Simulation summary

We ran r²SCAN on BaLa2Zn3 [P4/mmm] and found that its lattice constant a is 3.849 Å and its lattice constant c is 11.60 Å.

We ran optPBE-vdW on SrRh2Sn2 [P4/nmm] and found that its density of states within about 0.2 eV of the Fermi level is 0.570 states/eV per atom.

When the (100) face of K2NaI3 [Immm] (9.5 Å thick layer) is calculated with SCAN+rVV10 (remark: doubtful: it includes the strain energy of another functional's geometry), the surface energy is 0.26 J/m².

When the point defect Bi_Te (next to 1 Cd and 3 Zn) in CdZnSeTe [Pm] (on 1 of 8 sublattice sites) is calculated with HSE06, the calculated widest gap near the Fermi level is 1.047 eV and the calculated gap between filled and empty levels is 0.000 eV.

We ran PBEsol on the point defect As_C in BaNCOI [Pnma] (on 1 of 8 sublattice sites) and found that its net spin moment of the cell is 1 μB and its largest spin moment on one atom is 0.286 μB.

When the point defect P_S (next to 3 Pt) in Sn2Pt3S2Se8 [P3m1] (on 1 of 6 sublattice sites) is calculated with r2SCAN+D3(BJ), the substitution energy is 0.42 eV.

When Si [C2/m] is calculated with r2SCAN+rVV10, the calculated smallest direct gap is 0.831 eV. Experiment gives Si (phase not stated) a smallest direct gap of 3.4 eV (4.2 K, at the Γ point).

When the neutral point defect O_i in BaAuSn [Imm2] (24 atoms per supercell, pure elements as reference) is calculated with HSE06 (remark: doubtful: it includes the strain energy of another functional's geometry), the formation energy is -2.62 eV.